Computed values

| Compound | Symmetry | Method | Formation energy [eV per atom] |
|---|---|---|---|
| Y2Ir3Al | R-3m | DFT-r2SCAN | -0.98 |
| α-Hg2MoO4 | C2/c, monoclinic | DFT-HSE06 | -1.24 |